crystal  space group  case  theory  remark  calculated E<sub>gap</sub> [eV]  experiment
CrWN<sub>2</sub>  Pmm2  uniaxial strain ∥ [010]: +2%  r²SCAN  -  0.00  -
defect chalcopyrite mercury thiogallate  -  +1.5% isotropic strain within the (001) plane  GGA-PBEsol  -  1.58  unstrained HgGa2S4 (defect chalcopyrite, I-4): band gap 2.84 eV (298 K)
Lu<sub>3</sub>InN<sub>4</sub>  C2/m  ordered C2/m structure with 46% unlike-atom pairs  GGA-PBEsol  doubtful  0.55  -
RbCd<sub>4</sub>As<sub>3</sub>  R-3m  +2% (0001) biaxial strain, out-of-plane dimension fixed  GGA-PBE  -  0.00  -